DFT results

DFT (LDA) predicts that Li2In4Bi2Se3S [C2, #5] (remark: doubtful: it includes the strain energy of another functional's geometry) has an energy of mixing from LiIn2BiSe2 and LiIn2BiS2 in the I-4m2 structure of 0.065 meV/atom.